Calculated properties

Q: What does r2SCAN+rVV10 give for CsPo4Tl (P4/mmm, No. 123)?
A: The calculated energy band gap is 0.00 eV.

Q: What does HSE06 give for LiCa3NbN4 (P-1)?
A: The calculated energy band gap is 3.14 eV.